{"formula": "Cr2InB2", "sg": "Cmmm, no. 65", "xc": "r²SCAN", "N(E) within ~0.4 eV of EF [states/eV per atom]": 0.707, "maximum zone-centre vibrational frequency of the computational cell [cm-1]": 898.9}
{"formula": "Mg3HgSe4", "sg": "Pm-3m", "xc": "MS2", "N(E) within ~0.4 eV of EF [states/eV per atom]": 0.108}
{"formula": "NiAuIn2", "sg": "P-3m1, no. 164", "xc": "BEEF-vdW", "N(E) within ~0.4 eV of EF [states/eV per atom]": 0.485}
{"formula": "HfTaNbAl9", "sg": "Fmm2", "xc": "HSE06", "N(E) within ~0.4 eV of EF [states/eV per atom]": 0.199}
{"formula": "L12 TiAl3", "xc": "SCAN", "N(E) within ~0.4 eV of EF [states/eV per atom]": 0.530}
{"formula": "PbGe5C2", "sg": "Pmm2, no. 25", "xc": "HSE06", "N(E) within ~0.4 eV of EF [states/eV per atom]": 0.042}
{"formula": "Ta2NbN3", "sg": "Amm2, no. 38", "xc": "HISS", "N(E) within ~0.4 eV of EF [states/eV per atom]": 0.023}
{"formula": "Ca4Sn2Te7Se", "sg": "Pm, no. 6", "xc": "r²SCAN+SOC", "remark": "doubtful", "N(E) within ~0.4 eV of EF [states/eV per atom]": 0.326}